{"compound": "alpha-aluminium oxide", "system": "Cu-N pair (Cuᵢ–N_{O}), charge +1, spin 1/2, about C1 symmetry, nucleus: Al with 5 O at 1.83 to 2.12 Å and 1 N at 1.88 Å, 2.8 Å from the atom with the most spin", "method": "DD-PBE0 on HSE06 geometries", "quadrupole coupling eQVzz/h of ²⁷Al [MHz]": -8.74, "net spin on the atom (in its Voronoi cell) [electrons]": 0.000}
{"compound": "In₂O₃ (amorphous)", "system": "In atom (bonded to 7 O; to 6 O without the defect; 2.60 Å from the defect) at interstitial H (charge -1; as a hydroxyl; nearest metals In at 2.6 Å, In at 2.7 Å, In at 2.8 Å, In at 2.8 Å and In at 2.9 Å)", "method": "LAK on r2SCAN geometries", "remark": "such values missed their lab check, which had only other elements; a learned potential made the glass; metals trap two of the electrons, and in HSE06 such forms are almost never as stable as charge +1; includes a lasting rearrangement of the glass", "quadrupole coupling C_Q of ¹¹⁵In [MHz]": 188}